At the r²SCAN level, (111) cleavage through a layer of substitutional In on Au sites in Au [Fm-3m, #225] (In coverage 3.39 atoms nm⁻² or 1 per 4 primitive 1×1 cells, no net cell charge, cleavage through a 2.38 Å interlayer gap) shows a cleavage stress σ at an opening of 0.25 Å (unrelaxed) of 9.05 GPa, a cleavage stress σ at an opening of 0.45 Å (unrelaxed) of 10.5 GPa, a cleavage stress σ at an opening of 0.65 Å (unrelaxed) of 9.91 GPa, a cleavage stress σ at an opening of 0.9 Å (unrelaxed) of 8.36 GPa, a cleavage stress σ at an opening of 1.4 Å (unrelaxed) of 5.23 GPa and a cleavage stress σ at an opening of 2.2 Å (unrelaxed) of 2.02 GPa.

According to ωB97M-V/SMD//B3LYP-D4 with 12 explicit outer waters and a learned potential's vibrations, the aqueous conversion of [Sn(NH3)(H2O)5]²⁺ (pentagonal pyramidal, singlet) to [Sn(NH3)(H2O)4]²⁺ (square pyramidal, singlet) (atom balance closed with H2O(liq)) (remark: not checked against measurements; unsure by about 10 kJ/mol) has a ΔG° at 25 °C of 9.0 kJ/mol.

At the r2SCAN+rVV10 level, the head-to-tail 90° domain wall on (011) in polar orthorhombic (Pca21) Hf0.75Zr0.25O2 (a twin that exchanges b and c, by the operation (a,c,-b), cations ordered with one Zr in each 12-atom cell) (remark: not checked against measurements; the cell's two walls differ) shows a domain wall formation energy per unit area of 602.6 mJ/m², a barrier for rigid one-step wall motion, O staying in its cation tetrahedron of 136.9 mJ/m² and a critical field for rigid domain-wall motion at 0 K with oxygen remaining in its cation tetrahedron of 16 MV/cm.

According to r2SCAN+rVV10, the reaction O-H* + Hf(MeCp)2Me2 → O-Hf(MeCp)2Me* + CH4 (Hf(MeCp)2Me2 = dimethylbis(methylcyclopentadienyl)hafnium) at a full inhibitor layer of butanethiol (bound by BuSH + OH* → C4H9S* + H2O; 3.3 per nm²) on amorphous HfO2 with 6.7 OH per nm² (1.19 nm² cell) (remark: not checked against measurements; a surface atom is drawn up, over an unknown barrier; an unconfirmed saddle; one patch of a glass that a learned potential made) has a TS energy relative to separated reactants of 1.44 eV, a transition-state energy relative to the adsorbed state of 2.25 eV and a shift of the transition-state energy by the inhibitor, inhibited less uninhibited surface, each at its best site of 1.96 eV.

According to DD-r2SCAN, a defect pair of a Sn atom occupying an In lattice site and a Li atom occupying a Zn lattice site in InGaZnO4 [P2/m, #10] (ordered-cation model, ground-state structure for each q) (remark: the pair may not be bound; the supercell may bias an open shell's anisotropy; not checked against measurements) has a sensitivity of the defect formation energy to biaxial tensile strain in the (001) plane, charge state +1, electron chemical potential at the VBM of 81 meV/% and a ∂E_form/∂ε for [100] uniaxial loading with free lateral relaxation, tensile strain positive, charge +1, Fermi energy at the VBM of 21 meV/%.

At the PBE0-D3(BJ)//ωB97X-D3(BJ) level, e + CH3CHFCH3 → CH3 + CH3CHF+ + 2e (dissociative ionization, gas phase) (parent molecule: 2-fluoropropane) shows a reaction threshold energy from thermochemistry at 0 K of 11.66 eV.

According to r²SCAN, a defect pair of the H interstitial and a C atom occupying an O lattice site in β-Ga2O3 [C2/m, #12] (charge +1, at a 3-fold site of O, C1 symmetry, local vibrational mode: the 2nd highest of 4, a bend or wag of H across its bond to O) has a mode kinetic energy fraction on the defect H of 0.96 and a mode kinetic energy fraction on O at 1.04 Å from the defect's H of 0.03.

At the transition-state theory on HSE06-D3(BJ)//r2SCAN+rVV10 level, the reaction AsH3 → AsH2* + H* (opening one of the surface's Si-O bonds) on dried amorphous SiO2, with strained, exposed Si and 1.4 free OH per nm² (1.45 nm² cell, gas at 10 Pa) (remark: r2SCAN+rVV10 missed its lab check on sticking probabilities; one patch of a glass that a learned potential made; the slab has a lower form; with estimated vibrations) shows a log10(k/s⁻¹) from the adsorbed state at 250 °C of -0.9.

At the DD-PBE0 on HSE06 geometries level, a defect pair of the N interstitial and substitutional Sn in diamond cubic Si (charge 0, spin 1/2, about Cs symmetry, nucleus: Sn with 4 Si at 2.55 to 2.64 Å, part of the defect, 3.22 Å from the atom with the most spin) (remark: sensitive to the k-mesh) shows a spin density integrated over the atom's Voronoi cell of 0.035 electrons.

At the transition-state theory on optB88-vdW//r2SCAN+rVV10 level, the reaction [C2H5O]* + Ru(tmm)(CO)3 → [C2H5O]Ru(tmm)(CO)2* + CO (Ru(tmm)(CO)3 = tricarbonyl(trimethylenemethane)ruthenium) at a full inhibitor layer of ethanol (bound by EtOH → C2H5O* + ½ H2; 6.7 per nm²) on bare TiN(100) (1.78 nm² cell, gas at 10 Pa) (remark: not checked against measurements; from a constrained structure, not a true saddle; its electronic state is in doubt; the final products' energy is unknown; with estimated vibrations) shows a log10 of the net rate per site in s⁻¹ at 150 °C, ignoring competing reactions of -62.1, a log10 of the net rate per site in s⁻¹ at 250 °C, ignoring competing reactions of -50.7 and a log10 of the net rate per site in s⁻¹ at 350 °C, ignoring competing reactions of -42.9.

At the harmonic transition-state theory on r2SCAN+rVV10//rev-vdW-DF2 level, the reaction Ru(tmm)(CO)* → Ru(CO)* + tmm* on Ru/Si-terminated CsCl-type RuSi(110) (tmm: trimethylenemethane) (remark: the same calculation in rev-vdW-DF2 missed its lab check on barriers; the barrier may be too low, as DFT didn't follow the whole path; DFT didn't follow the whole path) shows a log10 k_fwd (s⁻¹) at 200 °C of -7.2, a log10 k_fwd (s⁻¹) at 300 °C of -3.6, a log10 k_fwd (s⁻¹) at 400 °C of -1.1 and a log10 of the backward rate constant in site⁻¹ s⁻¹ at 300 °C and unit coverages of 4.8.

According to r2SCAN+rVV10, the band of the antisymmetric deformation of CH3 bonded to C (2 modes per cell) at the reacting site after the step EtSH → SEt* + H* (EtSH dissociates at a bond to H) on bare Cu(111) surface (computational cell 0.9 nm² in area) (remark: not checked against measurements; the product may have lower forms) has a surface-normal component of the infrared intensity per cell of 7.7 km/mol.

At the PBEsol ΔSCF on r2SCAN+rVV10 geometries level, a surface Ti atom (bonded to H and 8 Si, and to Si of the adsorbate; level with the adsorbate-free surface's top heavy atom) beside intact adsorbed trisilylamine on bare TiSi2 (001) substrate (C54 phase) (adsorbed at a surface density of 0.64 × 10¹⁴ per cm²) (remark: its lab check passed, but had no case like this; the thin slab distorts; the surface is metastable, as it has a lower form; its calibration, in a metal, may not carry over; at best metastable, as a reacted form is lower; a bond of the surface opens) shows a binding energy of the Ti 2p3/2 photoemission line (zero at the Fermi level, calibrated using one measured line) of 453.79 eV.

According to r2SCAN-D4//PBE0-D3(BJ), the gas-phase reaction AsCl2(NHMe) → AsCl2 + NHMe (remark: not checked against measurements) has a BDE at 298 K of 251.5 kJ/mol.

According to PBE0-D3(BJ)//ωB97X-D3(BJ), gaseous NFCl2 (name: dichlorofluoroamine) (remark: not checked against measurements) has an adiabatic IE of 10.07 eV, a VEA of 0.58 eV and an AEA to a weakly bound anionic complex of fragments of 2.38 eV.

At the RPBE//rev-vdW-DF2 level, the reaction cyclo[CCHCHCHCH]* → cyclo[CCCHCHCH]* + H* on Al-terminated RuAl(100) (remark: not checked against measurements) shows a ΔE_rxn (species adsorbed separately) of 0.09 eV.

At the B2GP-PLYP-D3(BJ)//ωB97X-D3(BJ) level, gaseous RhOI (name: iodooxorhodium) (remark: not checked against measurements; probably a little low, as the bonds to iodine come out too short) shows an anion VDE of 3.28 eV.

According to rev-vdW-DF2, Rh(111) with adsorbed N2H4 has a shortest adsorbate-to-substrate N–Rh bond distance of 2.13 angstrom, a nitrogen–hydrogen bond length in the adsorbate of 1.03 angstrom and a N–N bond distance in the adsorbate of 1.48 angstrom.

According to r2SCAN+rVV10, the reaction Mo(CO)6 → Mo(CO)5* + CO* at a full inhibitor layer of HCOOH (bound by HCOOH → CHO2* + ½ H2; 7.2 per nm²), less one molecule per cell, on bare Mo(110) surface (1.54 nm² of surface per supercell) (remark: not checked against measurements; the inhibitors move aside, over an unknown barrier; the top may be a constrained point on the way into the layer) has a TS energy relative to separated reactants of 0.82 eV and a shift of the transition-state energy by the inhibitor, inhibited less uninhibited surface, each at its best site of 6.14 eV.

According to DD-PBE0 on HSE06 geometries, a C self-interstitial in 3C-SiC (3C polytype, charge 0, spin 1, about D2d symmetry, nucleus: C with 4 Si at 1.85 to 1.90 Å, 2.75 Å from the atom with the most spin, mean of 8 alike) has an isotropic ¹³C hyperfine coupling constant of 11.4 MHz, an axial component b of the carbon-13 hyperfine tensor (A∥ = a + 2b) of 1.66 MHz and a spin density integrated over the atom's Voronoi cell of 0.031 electrons.

According to harmonic transition-state theory on optB88-vdW//rev-vdW-DF2, the reaction CH3N(CH2)CH3* → CH3N(CH)CH3* + H* on Ni-terminated δ-Ni2Si(100) (axes b < a < c) (remark: the same calculation in rev-vdW-DF2 missed its lab check on barriers) has a log10 k_fwd (s⁻¹) at 200 °C of 4.5, a log10 k_fwd (s⁻¹) at 300 °C of 6.0, a log10 k_fwd (s⁻¹) at 400 °C of 7.0 and a log10 of the backward rate constant in site⁻¹ s⁻¹ at 300 °C and unit coverages of 7.8.

At the LDA on r2SCAN+rVV10 geometries level, O on the N site at the 180° domain boundary on the (11-20) plane in wurtzite AlN (armchair 180° wall, charge state +1, A = 107 Å² per defect, wall moved as a whole and held flat) (remark: not checked against measurements) shows a DW migration barrier, defect-free, same wall area of 1.946 eV.

At the GGA-PBEsol level, F_O in an amorphous-SiO2 stack between Mo(110) electrodes carrying 1.8×10¹⁴ additional O per cm² (3.2 Å from the electrode's outer plane at interface 1, in the amorphous SiO2, at a site bonded to 2 Mo + 1 Si, 8.9×10¹³ per cm²) (remark: one site in one model; the defect moves or rebonds away from this site; includes another atom's leaving its site; includes a wider rearrangement of the stack; only its sign was checked against measurements) shows a ΔΦ_e, positive for increasing effective work function of 0.27 eV.

At the GGA-PBEsol level, the band of the O-H stretch of weakly hydrogen-bonded OH bonded to Al (the higher in wavenumber of 2 such; one mode per cell) on AlN(0001), with OH on three in four of the top Al atoms and H2O on the rest (1.0 nm² cell) (remark: not checked against measurements; the slab has an unscreened polarization field; rough, from few k-points) shows an infrared intensity per cell, sum of the two in-plane polarizations of 77 km/mol.

According to rev-vdW-DF2 on r2SCAN+rVV10 geometries, lone antimony atom on a free-standing one-layer 1H-WSe2 membrane with one missing Se atom in the top face (remark: not checked against measurements) has a penetration barrier from above, relative to the landing site of 6.27 eV and a through-sheet diffusion barrier from below, starting at the landing site of 3.20 eV.

According to r²SCAN, an O atom (bonded to 1 In and 2 Ga; 3.41 Å from the defect) at an O vacancy holding one H (charge +1; as H on metal; the missing O was bonded to 2 In, 1 Ga and 1 Zn; nearest metals Ga at 1.7 Å, In at 2.1 Å, In at 2.6 Å, Zn at 2.6 Å and Ga at 3.7 Å) in amorphous In-Ga-Zn oxide (In:Ga:Zn = 1:3:2) (remark: such values missed their lab check; a learned potential made the glass) has a C_Q(¹⁷O) of 5.03 MHz and an asymmetry parameter of the nuclear quadrupole interaction of 0.69.

At the PBE0-D3(BJ) level, the gas-phase reaction Mo(C2H4)(CO)5 → Mo(CO)5 + C2H4 (remark: this method missed its lab check) shows a BDE at 298 K of 118.0 kJ/mol and a ΔS of reaction at T = 298 K and p = 1 bar of 157 J/(mol K).

At the HSE06 on r2SCAN+rVV10 geometries level, monolayer GeSe (SnS type) (-2% equibiaxial strain, relaxation seeded with a polar structure) (remark: not checked against measurements) shows a valence band maximum relative to the vacuum above (at 0.80 of the way from Γ to X) of -4.785 eV and a CB edge position (0.80 of the way from the zone centre to Y) vs. top vacuum level of -3.294 eV.

At the B2GP-PLYP-D3(BJ)//ωB97X-D3(BJ) level, gaseous GeOBr (name: bromooxogermanium) (remark: not checked against measurements) shows a vertical ionisation energy (VIE) of 10.32 eV, a first adiabatic ionization energy (cation relaxes to a rearranged structure) of 8.77 eV, a VEA of 3.27 eV, an adiabatic electron affinity EA_ad of 3.72 eV and an anion VDE of 4.14 eV.

At the B2GP-PLYP-D3(BJ)//ωB97X-D3(BJ) level, the gas-phase dissociative ionization e⁻ + ZnEt2(NHMe2) → ZnEt2 + HNMe2⁺ + 2 e⁻ (remark: not checked against measurements) shows a reaction threshold energy from thermochemistry at 0 K of 8.62 eV.

According to RPBE, hydrogen interstitial impurity at the Σ3 (111)[1-10] symmetric tilt grain boundary of CsCl-type IrAl (one solute per 0.62 nm² of boundary area) (remark: not checked against measurements) has an interstitial segregation energy from bulk IrAl at the lowest-energy segregation site (negative if exothermic) of -1.42 eV.

According to HSE06 + Boltzmann transport with a constant mean free path, LaGa6 [P4/nbm, #125] (r2SCAN-relaxed structure) (remark: not checked against measurements) has a relative resistivity change in a transverse magnetic field (orbital effect, averaged over three axes, B times mean free path of 100 T nm) of 4.4 %, a relative resistivity change in a transverse magnetic field (orbital effect, averaged over three axes, B times mean free path of 1000 T nm) of 97 %, a three-axis-averaged longitudinal orbital magnetoresistance at Bλ = 100 T·nm of 0.46 % and a three-axis-averaged longitudinal orbital magnetoresistance at Bλ = 1000 T·nm of 5.1 %.